{"compound": "SrCu₃Rh₄O₁₂", "space_group": "Im-3", "method": "DFT (r2SCAN)", "volume [Å³/atom]": 10.2}
{"compound": "Y2Pd3AgGa4", "space_group": "P-4m2", "method": "DFT (r2SCAN)", "unscreened intraband plasma energy [eV]": 5.10, "minimum Drude plasma frequency over polarization directions [eV]": 3.43, "energy of the lowest plasmon mode [eV]": 13.03, "plasmonic quality factor −ε1/ε2 at 633 nm": 0.93, "solar absorptance at zero transmittance [%]": 31, "fraction of daylight transmitted by a 10-nm-thick film [%]": 39}
{"compound": "AuTi₃S₆", "space_group": "R-3", "method": "DFT (r2SCAN)", "CIELAB lightness L*": 66, "CIELAB red-green coordinate a*": -6, "CIELAB b*": 6, "chroma (C*ab)": 9}
{"compound": "La₂Fe₂C₂N", "space_group": "C2/m", "method": "DFT (r2SCAN)", "density of states at the Fermi level [per eV per atom]": 0.26}
{"compound": "La₃YPt₄", "space_group": "P-1", "method": "DFT (r2SCAN)", "modulus of rigidity (G) [GPa]": 25.9, "Young's modulus (Y) [GPa]": 71.0, "lateral contraction ratio ν": 0.37, "density ρ [g/cm3]": 10.9, "modulus of hydrostatic compression [GPa]": 93.5, "universal anisotropy index (5G_V/GR + KV/KR − 6)": 0.57}
{"compound": "ScZrCS", "space_group": "P-6m2", "method": "DFT (r2SCAN)", "unscreened intraband plasma energy [eV]": 3.46, "minimum Drude plasma frequency over polarization directions [eV]": 1.32, "energy of the lowest plasmon mode [eV]": 0.99, "spectral width of the transmission window above the plasmon [eV]": 0.00, "solar absorptance at zero transmittance [%]": 58, "fraction of daylight transmitted by a 10-nm-thick film [%]": 32}
{"compound": "Ba(AsF₆)(BF₄)", "space_group": "Pnma", "method": "DFT (r2SCAN)", "calculated VBM–CBM gap [eV]": 6.57}
{"compound": "Ba₂PdZn₄Si₃", "space_group": "P-4m2", "method": "DFT (r2SCAN)", "mean Bader effective charge QB of Ba [e]": 1.23, "mean Bader effective charge QB of Pd [e]": -0.62, "mean Bader effective charge QB of Zn [e]": 0.09, "mean Bader effective charge QB of Si [e]": -0.73}
{"compound": "Bi3O4F", "space_group": "R-3m", "method": "hybrid DFT (HSE06)", "calculated minimum direct energy gap [eV]": 3.35, "calculated band gap with SOC [eV]": 3.12, "calculated lowest direct energy gap with spin–orbit effects [eV]": 3.14}
{"compound": "KRuIrO₆", "space_group": "P312", "method": "DFT (r2SCAN)", "electron density-of-states effective mass [m0]": 6.8, "effective density of states for electrons at T = 300 K [cm^-3]": 4.4e+20, "energy of the next same-spin conduction band above the lowest conduction band [eV]": 0.24, "energy offset to the CBM of the other spin channel [eV]": 0.42, "effective mass (holes) [m0]": 0.96, "hole DOS effective mass [m0]": 1.7}
{"compound": "tetragonal KN3", "space_group": "I4/mcm", "method": "DFT (r2SCAN)", "conduction-band effective mass [m0]": 1.20}
{"compound": "CaPd₂Ga", "space_group": "P6₃/mmc", "method": "DFT (r2SCAN)", "palladium 4d occupation number per atom": 9.5, "Pd 4d-band center vs. EF (occupied states) [eV]": -3.17, "gallium 4s occupation number per atom": 1.4, "Ga 4s-band center vs. EF (occupied states) [eV]": -6.60, "gallium 4p occupation number per atom": 2.3, "Ga 4p-band center vs. EF (occupied states) [eV]": -3.02}